First-principles data

Within vdW-DF-cx, MgZnSe2 (P3m1) is found to have a volume per atom of 25.2 Å3/atom.
Within Stillinger-Weber (force field), HgZnTe2 (R3m) (+1.2% biaxial strain in the (0001) plane) is found to have a strain-induced change in total energy of 2.378 meV atom⁻¹ and a mean in-plane stress (negative in compression) of 1.018 GPa.
As measured, unstrained BaTiO3 (Pm-3m) has a band gap of 3.41 eV (thermal gap from high-temperature equilibrium conductivity (above 600 C), conductivity minimum vs PO2). Within revPBE, cubic BaTiO3 (Pm-3m) (-1% uniaxial strain along [001]) is found to have a theoretical lowest direct band-gap energy E_dir of 1.966 eV.
Fe2La (No. 227) (spins ferromagnetic) was studied in DFT-LDA, where its electronic density of states near the Fermi level (within about 0.2 eV) equals 1.182 states/eV per atom, its spin polarization near the Fermi level equals -40.41 % and its max. atomic spin moment ms equals 1.713 μ_B.